Computed values

amorphous In-Ga-Zn oxide (In:Ga:Zn = 2:1:1), O atom (bonded to 2 In, 1 Ga and 1 Zn; 3.93 Å from the defect) at interstitial H (charge -1; as a hydroxyl; nearest metals Zn at 2.6 Å, Ga at 2.7 Å, In at 2.7 Å, In at 2.7 Å and Zn at 3.1 Å) by r²SCAN (remark: not checked against measurements; a learned potential made the glass; it may ionize in a larger cell; metals trap two of the electrons, and in HSE06 such forms are almost never as stable as charge +1; without the cell's charged background, about 0.2 eV higher per unit of positive charge; with the core hole its sign may differ) -> initial-state oxygen 1s core-electron binding energy minus its mean value in the film without defects 0.47 eV, defect-induced initial-state shift in the O 1s binding energy of the same atom -0.16 eV
a-In-Ga-O (cation ratio In:Ga = 1:5), O atom (bonded to 1 In and 2 Ga; to 1 In and 3 Ga without the defect; 2.86 Å from the defect) at interstitial H (charge +1; as a hydroxyl; nearest metals Ga at 2.3 Å, Ga at 2.5 Å, Ga at 2.7 Å, In at 2.9 Å and In at 3.1 Å) by r²SCAN (remark: not checked against measurements; a learned potential made the glass; without the cell's charged background, about 0.2 eV higher per unit of positive charge; with the core hole its sign may differ) -> initial-state oxygen 1s core-electron binding energy minus its mean value in the film without defects -0.08 eV, defect-induced initial-state shift in the O 1s binding energy of the same atom 0.27 eV
a-Ga-Zn-O (cation ratio Ga:Zn = 1:5), O atom (bonded to 4 Zn; 2.41 Å from the defect) at an O vacancy (charge 0; the missing O was bonded to 1 Ga and 3 Zn; nearest metals Ga at 1.5 Å, Zn at 1.6 Å, Zn at 2.7 Å, Zn at 2.8 Å and Zn at 3.1 Å) by r²SCAN (remark: not checked against measurements; a learned potential made the glass; with the core hole its sign may differ) -> initial-state oxygen 1s core-electron binding energy minus its mean value in the film without defects -0.33 eV, defect-induced initial-state shift in the O 1s binding energy of the same atom 0.06 eV
In-Ga-Zn oxide (amorphous, 10:1:1 metal atomic ratio), O atom (bonded to 3 In and 1 Zn; 3.93 Å from the defect) at interstitial H (charge -1; as H on metal; nearest metals Ga at 1.6 Å, In at 2.9 Å, In at 3.1 Å, Zn at 3.2 Å and In at 3.3 Å) by r²SCAN (remark: not checked against measurements; a learned potential made the glass; the structure isn't a minimum in HSE06; usually not the lowest form at this charge; without the cell's charged background, about 0.2 eV higher per unit of positive charge; with the core hole its sign may differ) -> initial-state oxygen 1s core-electron binding energy minus its mean value in the film without defects 0.09 eV, defect-induced initial-state shift in the O 1s binding energy of the same atom 0.02 eV